First-principles data

Within ωB97M-V/SMD//B3LYP-D4, the second intermediate in the aqueous cleavage of the Si-N bond of Si(SiH3)(NH2)2-NHSiH3 (a cluster model of silicon-rich nitride) by water (helped by H3PO4) (3 further explicit waters, etchant at 1 mol/L, associative path; at this point: adduct) is found to have a Wiberg bond order (WBO) of the silicon–nitrogen bond to the leaving group of 0.79, an IAO atomic charge at the Si centre of 1.39 e, an IAO partial charge of the leaving nitrogen atom of -1.19 e and a Si–O Wiberg index for the newly created bond of 0.75.
Within ωB97M-V/SMD//B3LYP-D4, the first intermediate on the reaction profile for Si-N bond breaking in water with H3PO4 as the etchant (SiCN represented by the Si(NH2)3-NHSi(CH3)3 cluster) (3 further explicit waters, etchant at 1 mol/L, associative path; at this point: adduct) is found to have a Wiberg bond order (WBO) of the silicon–nitrogen bond to the leaving group of 0.72, an IAO atomic charge at the Si centre of 1.71 e, an IAO partial charge of the leaving nitrogen atom of -1.15 e and a Si–O Wiberg index for the newly created bond of 0.39.
the first transition state in the aqueous cleavage of the Si-N bond of Si(OH)3-NHSiF3 (a cluster model of silicon nitride) by H3PO4 (3 further explicit waters, etchant at 1 mol/L, associative path; at this point: Si-O forms) was studied in ωB97M-V/SMD//B3LYP-D4, where its Wiberg bond order (WBO) of the silicon–nitrogen bond to the leaving group equals 0.71, its IAO atomic charge at the Si centre equals 1.87 e, its IAO partial charge of the leaving nitrogen atom equals -1.22 e and its Wiberg bond order of the Si–O bond being formed equals 0.24.
the fifth transition state in the aqueous cleavage of the Si-N bond of Si(NH2)2F-NHSiH3 (a cluster model of silicon nitride) by HF2⁻ with NH4⁺ (3 further explicit waters, etchant at 1 mol/L, its parts already together, associative path; at this point: H transfer) was studied in ωB97M-V/SMD//B3LYP-D4, where its Wiberg bond order (WBO) of the silicon–nitrogen bond to the leaving group equals 0.45, its IAO atomic charge at the Si centre equals 1.88 e and its IAO partial charge of the leaving nitrogen atom equals -0.96 e.
the third intermediate in the aqueous cleavage of the Si-N bond of Si(NH2)3-NHSi(CH3)3 (a cluster model of SiCN) by HF with H3O⁺ (3 further explicit waters, etchant at 1 mol/L, its parts already together, associative path; at this point: adduct) was studied in ωB97M-V/SMD//B3LYP-D4, where its Wiberg bond order (WBO) of the silicon–nitrogen bond to the leaving group equals 0.67, its IAO atomic charge at the Si centre equals 1.77 e and its IAO partial charge of the leaving nitrogen atom equals -1.14 e.
Within ωB97M-V/SMD//B3LYP-D4, transition state 2 for aqueous-phase rupture of the Si–N bond by H₂O with H3PO4 assistance in a Si(NH2)(OH)2-NH2 cluster representing silicon nitride (3 further explicit waters, etchant at 1 mol/L, associative path; at this point: H transfer) is found to have a Wiberg bond order (WBO) of the silicon–nitrogen bond to the leaving group of 0.42, an IAO atomic charge at the Si centre of 1.83 e and an IAO partial charge of the leaving nitrogen atom of -0.77 e.
the second intermediate species in hydrolytic Si–N bond scission aided by H3PO4 in Si(OH)2F-NHSiH3 (a molecular model of silicon nitride) in aqueous medium (3 further explicit waters, etchant at 1 mol/L, associative path; at this point: adduct) was studied in ωB97M-V/SMD//B3LYP-D4, where its Wiberg bond order (WBO) of the silicon–nitrogen bond to the leaving group equals 0.54, its IAO atomic charge at the Si centre equals 1.91 e and its IAO partial charge of the leaving nitrogen atom equals -0.98 e.
the first intermediate of aqueous Si-N bond cleavage by H2O, assisted by H3PO4, in SiH(OH)2-NHSiH3 (silicon nitride cluster model) (3 further explicit waters, etchant at 1 mol/L, associative path; at this point: adduct) was studied in ωB97M-V/SMD//B3LYP-D4, where its Wiberg bond order (WBO) of the silicon–nitrogen bond to the leaving group equals 0.43, its IAO atomic charge at the Si centre equals 1.61 e and its IAO partial charge of the leaving nitrogen atom equals -0.94 e.
Within ωB97M-V/SMD//B3LYP-D4, the first transition state in the aqueous cleavage of the Si-N bond of Si(NH2)2(OH)-NH2 (a cluster model of silicon nitride) by acid hydrolysis with H3O⁺ (3 further explicit waters, etchant at 1 mol/L, associative path; at this point: Si-O forms) is found to have a Wiberg bond order (WBO) of the silicon–nitrogen bond to the leaving group of 0.52, an IAO atomic charge at the Si centre of 1.81 e, an IAO partial charge of the leaving nitrogen atom of -0.77 e and a Wiberg bond order of the Si–O bond being formed of 0.11.
Within ωB97M-V/SMD//B3LYP-D4, the third transition state in the aqueous cleavage of the Si-N bond of Si(NHSiH3)(NH2)2-NHSiH3 (a cluster model of silicon nitride) by HF with H3O⁺ (3 further explicit waters, etchant at 1 mol/L, its parts already together, associative path; at this point: H transfer) is found to have a Wiberg bond order (WBO) of the silicon–nitrogen bond to the leaving group of 0.63, an IAO atomic charge at the Si centre of 1.75 e and an IAO partial charge of the leaving nitrogen atom of -1.15 e.
Within ωB97M-V/SMD//B3LYP-D4, the fourth transition state in the aqueous cleavage of the Si-N bond of SiF3-N(SiH3)2 (a cluster model of silicon nitride) by NH2O⁻ (3 further explicit waters, etchant at 1 mol/L, associative path; at this point: Si-O forms) is found to have a Wiberg bond order (WBO) of the silicon–nitrogen bond to the leaving group of 0.64, an IAO atomic charge at the Si centre of 1.91 e, an IAO partial charge of the leaving nitrogen atom of -1.34 e and a Wiberg bond order of the Si–O bond being formed of 0.15.
the second intermediate in the aqueous cleavage of the Si-N bond of Si(OH)3-NHSiH3 (a cluster model of silicon nitride) by F⁻ (3 further explicit waters, etchant at 1 mol/L, associative path; at this point: adduct) was studied in ωB97M-V/SMD//B3LYP-D4, where its Wiberg bond order (WBO) of the silicon–nitrogen bond to the leaving group equals 0.38, its IAO atomic charge at the Si centre equals 1.89 e, its IAO partial charge of the leaving nitrogen atom equals -0.96 e and its Si–F Wiberg index for the newly created bond equals 0.50.